ZnSe, indium at the zinc position neighboring lithium at the zinc position, charge 0, atom: Li with 4 Se at 2.45 to 2.49 Å, part of the defect by HSE06 ΔSCF on r²SCAN geometries (remark: such values missed their lab check, which had only other elements) -> Li 1s BE shift referenced to the lithium-on-zinc defect with charge -1 0.37 eV
GaN, phosphorus at the nitrogen position neighboring lithium in an interstitial position, charge +1, atom: Li with 3 N at 1.98 to 1.99 Å, 6 Ga at 2.34 to 2.45 Å and 1 P at 2.54 Å, part of the defect by PBEsol ΔSCF on r²SCAN geometries (remark: such values missed their lab check, which had only other elements) -> Li 1s BE shift referenced to the lithium-on-gallium defect with charge -2 3.63 eV
monoclinic Ga2O3, lithium at the gallium position neighboring silicon at the gallium position, charge -1, on the Ga site with 4 O at 1.84 to 1.87 Å and the Ga site with 6 O at 1.94 to 2.07 Å, atom: Li with 6 O at 2.00 to 2.25 Å, part of the defect by HSE06 ΔSCF on r²SCAN geometries (remark: such values missed their lab check, which had only other elements) -> Li 1s BE shift referenced to the lithium-on-gallium defect with charge -2 0.55 eV